formula	system	theory	remark	O 1s binding energy shift in the initial-state approximation, relative to the O mean in the pristine film [eV]	O 1s binding energy shift without final-state effects, relative to the same atom in the absence of the defect [eV]
low-density a-InGaZnO$_{4}$ (ρ = 4.75 g/cm³)	O atom (bonded to 2 In and 1 Ga; 3.67 Å from the defect) at interstitial H (charge -1; as a hydroxyl; nearest metals In at 2.6 Å, Zn at 2.7 Å, In at 2.7 Å, Ga at 3.0 Å and Ga at 3.1 Å)	r²SCAN	not checked against measurements; a learned potential made the glass; metals trap two of the electrons, and in HSE06 such forms are almost never as stable as charge +1; without the cell's charged background, about 0.2 eV higher per unit of positive charge; with the core hole its sign may differ	-0.07	0.10